Computed values

Task: estimate the r2SCAN+rVV10 result for CdSnSb2 (I-42d) (at 300 K).
Answer: phonon frequency below which 50% of the heat is carried 23 cm^-1 and phonon frequency below which 90% of the heat is carried 64 cm^-1

Q: What does DFT-r2SCAN give for Ca2AgF6 (No. 2) (temperature: 300 K)?
A: The phonon frequency below which 50% of the heat is carried is 61 cm^-1 and the phonon frequency below which 90% of the heat is carried is 233 cm^-1.

Task: estimate the DFT-r2SCAN result for Ba2Mg(BO3)2 (No. 166) (temperature: 300 K).
Answer: phonon frequency below which 50% of the heat is carried 72 cm^-1 and phonon frequency below which 90% of the heat is carried 255 cm^-1

Q: What does r2SCAN+rVV10 give for BeCdSn2As4 (No. 121) (temperature: 300 K)?
A: The phonon frequency below which 50% of the heat is carried is 38 cm^-1 and the phonon frequency below which 90% of the heat is carried is 88 cm^-1.

Task: estimate the DFT-r2SCAN result for OsSbTe (No. 14) (temperature: 300 K).
Answer: phonon frequency below which 50% of the heat is carried 71 cm^-1 and phonon frequency below which 90% of the heat is carried 135 cm^-1

Task: estimate the DFT-r2SCAN result for copper titanate (CuTiO3) (No. 2) (temperature: 300 K).
Answer: phonon frequency below which 50% of the heat is carried 70 cm^-1 and phonon frequency below which 90% of the heat is carried 220 cm^-1

Q: What does DFT-r2SCAN give for NbSn2 (No. 70) (temperature: 300 K)?
A: The phonon frequency below which 50% of the heat is carried is 34 cm^-1 and the phonon frequency below which 90% of the heat is carried is 176 cm^-1.

Q: What does r2SCAN+U give for AgZnNi2F8 (C2/m) (at 300 K)?
A: The phonon frequency below which 50% of the heat is carried is 73 cm^-1 and the phonon frequency below which 90% of the heat is carried is 198 cm^-1.

Task: estimate the DFT-r2SCAN result for PdGaCrO6 (No. 102) (temperature: 600 K).
Answer: phonon frequency below which 50% of the heat is carried 87 cm^-1 and phonon frequency below which 90% of the heat is carried 218 cm^-1

Q: What does r2SCAN+rVV10 give for CdSnAsP (I212121) (at 600 K)?
A: The phonon frequency below which 50% of the heat is carried is 31 cm^-1 and the phonon frequency below which 90% of the heat is carried is 77 cm^-1.

Q: What does DFT-r2SCAN give for SrYCuSe2S (No. 63) (temperature: 300 K)?
A: The phonon frequency below which 50% of the heat is carried is 46 cm^-1 and the phonon frequency below which 90% of the heat is carried is 135 cm^-1.

Q: What does DFT-r2SCAN give for Nd2O2Se (P-3m1) (at 300 K)?
A: The phonon frequency below which 50% of the heat is carried is 77 cm^-1 and the phonon frequency below which 90% of the heat is carried is 128 cm^-1.

Q: What does DFT-r2SCAN give for Ca2LaRuO6 (No. 2) (temperature: 300 K)?
A: The phonon frequency below which 50% of the heat is carried is 54 cm^-1 and the phonon frequency below which 90% of the heat is carried is 184 cm^-1.

Task: estimate the r2SCAN+U result for MgIn2VO6 (No. 1) (temperature: 300 K).
Answer: phonon frequency below which 50% of the heat is carried 59 cm^-1 and phonon frequency below which 90% of the heat is carried 116 cm^-1

Task: estimate the r2SCAN+rVV10 result for MnTeSe4 (C2/m) (at 300 K).
Answer: phonon frequency below which 50% of the heat is carried 46 cm^-1 and phonon frequency below which 90% of the heat is carried 105 cm^-1

Task: estimate the r2SCAN+rVV10 result for SrCaMgAsP (No. 36) (temperature: 600 K).
Answer: phonon frequency below which 50% of the heat is carried 51 cm^-1 and phonon frequency below which 90% of the heat is carried 140 cm^-1